Computed values

HLE16 run on Cs₂TlCl₅ (I4mm), +0.75% [110] uniaxial strain finished: electron effective mass m* = 1.34 m₀